DFT-PBE gives tetragonal silicon disulfide (-1.5% (001) biaxial strain) an E_strained − E_unstrained of 0.955 meV per atom and a mean biaxial stress (tension positive) of -0.366 GPa.

PET-OMat-S (machine-learned potential) gives ordered Sc0.5Al0.5N (P-4m2) ((100) biaxial strain, ε∥ = +1.5%, ε⊥ = 0) an E_strained − E_unstrained of 6.538 meV per atom and a mean biaxial stress (tension positive) of 5.365 GPa.

PET-OMat-S (machine-learned potential) predicts that cubic cadmium fluoride (+1.6% (001) biaxial strain) has an E_strained − E_unstrained of 3.658 meV per atom and a mean biaxial stress (tension positive) of 2.669 GPa.

r2SCAN+D4 gives ordered ZnSe0.5Te0.5 (P-4m2) (-2.4% (001) biaxial strain) an E_strained − E_unstrained of 7.618 meV per atom and a mean biaxial stress (tension positive) of -2.072 GPa.

MACE-MPA-0 (machine-learned potential) predicts that GaB2N2P (I-4m2) (+1.2% (001) biaxial strain) has an E_strained − E_unstrained of 1.415 meV per atom and a mean biaxial stress (tension positive) of 1.932 GPa.

PET-OMAD-S (machine-learned potential) gives calcite calcium carbonate (R-3c) (-0.8% (0001) biaxial strain) an E_strained − E_unstrained of 0.709 meV per atom and a mean biaxial stress (tension positive) of -1.192 GPa.

non-SCC DFTB (tight binding) gives alpha-quartz SiO2 (P3121) (-0.5% biaxial strain in the (0001) plane) an E_strained − E_unstrained of 0.141 meV per atom and a mean biaxial stress (tension positive) of -0.373 GPa.

DFT-PBE predicts that zinc-blende gallium arsenide ((111) biaxial strain, ε∥ = +3%, ε⊥ = 0) has an E_strained − E_unstrained of 17.67 meV per atom and a mean biaxial stress (tension positive) of 3.893 GPa.

RPBE gives HfPtSi (F-43m) ((111) biaxial strain, ε∥ = +1.5%, ε⊥ = 0) an E_strained − E_unstrained of 9.278 meV per atom and a mean biaxial stress (tension positive) of 5.001 GPa.

MACE-MPA-0 (machine-learned potential) gives HfSiC2 (R3m) (+1% uniaxial strain parallel to [0001]) an E_strained − E_unstrained of 0.881 meV per atom and a uniaxial stress σ (positive in tension) of 2.054 GPa.

Tersoff (force field) predicts that B3 zinc oxide (-3% uniaxial strain parallel to [111]) has an E_strained − E_unstrained of 4.947 meV per atom and a uniaxial stress σ (positive in tension) of -4.410 GPa.

optB86b-vdW+U predicts that BeZnSeTe (P3m1) (-1% (0001) biaxial strain) has an E_strained − E_unstrained of 1.911 meV per atom and a mean biaxial stress (tension positive) of -1.372 GPa.

MACE-MPA-0 (machine-learned potential) predicts that rock-salt titanium carbide (+2.4% (001) biaxial strain) has an E_strained − E_unstrained of 22.35 meV per atom and a mean biaxial stress (tension positive) of 13.76 GPa.

Vashishta (force field) predicts that zinc-blende InP (F-43m) (+2% uniaxial strain along [111]) has an E_strained − E_unstrained of 3.014 meV per atom and a uniaxial stress σ (positive in tension) of 1.936 GPa.

SevenNet-0 (machine-learned potential) gives fcc copper (-2.25% (001) biaxial strain) an E_strained − E_unstrained of 5.176 meV per atom and a mean biaxial stress (tension positive) of -3.341 GPa.

r2SCAN+rVV10 gives Sc2InN3 (I4/mmm) (+0.75% (001) biaxial strain) an E_strained − E_unstrained of 1.440 meV per atom and a mean biaxial stress (tension positive) of 2.864 GPa.

MACE-MPA-0 (machine-learned potential) predicts that zinc-blende beryllium selenide (F-43m) (uniaxial [110] strain of +2.4%, laterally clamped) has an E_strained − E_unstrained of 4.786 meV per atom and a uniaxial stress σ (positive in tension) of 3.517 GPa.

PET-OMat-S (machine-learned potential) gives rock-salt potassium fluoride (+2% (001) biaxial strain) an E_strained − E_unstrained of 3.093 meV per atom and a mean biaxial stress (tension positive) of 1.173 GPa.

MACE-MPA-0 (machine-learned potential) predicts that diamond cubic tin (-3% (001) biaxial strain) has an E_strained − E_unstrained of 8.776 meV per atom and a mean biaxial stress (tension positive) of -1.325 GPa.

LAK gives zinc-blende gallium antimonide (+0.75% (110) biaxial strain) an E_strained − E_unstrained of 1.279 meV per atom and a mean biaxial stress (tension positive) of 0.771 GPa.

MEAM (force field) gives w-aluminum nitride (-0.5% (10-10) biaxial strain) an E_strained − E_unstrained of 0.487 meV per atom and a mean biaxial stress (tension positive) of -1.500 GPa.

DFT-PBEsol predicts that magnesium aluminate spinel (Fd-3m) (-1% uniaxial strain parallel to [001]) has an E_strained − E_unstrained of 0.495 meV per atom and a uniaxial stress σ (positive in tension) of -1.515 GPa.

PET-OMAD-S (machine-learned potential) predicts that β′-AgCd (-1.2% uniaxial strain parallel to [111]) has an E_strained − E_unstrained of 1.151 meV per atom and a uniaxial stress σ (positive in tension) of -1.742 GPa.

DFT-PBEsol predicts that hexagonal InGaO3 (P63/mmc) (-0.8% uniaxial strain along [0001]) has an E_strained − E_unstrained of 0.490 meV per atom and a uniaxial stress σ (positive in tension) of -1.555 GPa.